Computed values

According to r2SCAN-D4//ωB97X-D3(BJ), the gas-phase dissociation RhCp(CO)(OH2) → Rh(CO)(OH2) + Cp (remark: not checked against measurements) has a bond dissociation energy at 0 K of 2.86 eV. According to CCSD(T)//ωB97X-D3(BJ), the gas-phase dissociative electron attachment e⁻ + EtNH2 → NHEt⁻ + H (parent molecule: ethylamine) (remark: not checked against measurements) has a thermochemical threshold energy at 0 K of 3.62 eV. At the RPBE level, S substituting for Ti at the coincidence interface of C54 TiSi2(001) with Ti-terminated TiN(111) (one solute atom per 1.38 nm², matched at 7:19 surface cells, rotated by 4.2°, TiN strained by -3.1% and -3.6%, with a the shortest axis and c the longest) (remark: not checked against measurements; an idealized interface, with no sites tried inside the TiN; the host has moments that may be an artifact; the interface was relaxed in a higher electronic state) shows a segregation energy from a substitutional site in bulk TiSi2 (negative if bound) (most stable site) of -3.07 eV. At the GGA-PBEsol level, a cluster of 6 Al atoms on the clean Ta termination of θ-TaN(0001) (lowest heaped or upright form) shows a shortest Al-Al distance within the cluster of 2.56 Å, a shortest distance to a surface Ta atom of 2.65 Å, a net Bader charge on the cluster of 0.32 e, a net Hirshfeld spin moment on the cluster of 0.0 μB and an adhesion energy against the free cluster frozen in this shape (positive if bound) of 14.36 eV.